Tl3In3Ga2C6 (space group Pm) | PET-MAD-S 1.6 (machine-learned potential) (remark: doubtful: the cell and its end members may not have kept one structure) | energy of mixing from In3Ga5C6 and Tl5In3C6 in the Pm structure: 48.27 meV/atom